With r2SCAN, we obtain for LaPtCuSn<sub>2</sub> (I-4m2) a 450 nm reflectance of 42 %, a 550 nm reflectance of 46 %, a 633 nm reflectance of 48 % and a 650 nm reflectance of 48 %.
With r2SCAN+rVV10, we obtain for Na<sub>2</sub>MgBr<sub>4</sub> (Cmmm) a splitting of the top two valence bands of 0.00 eV.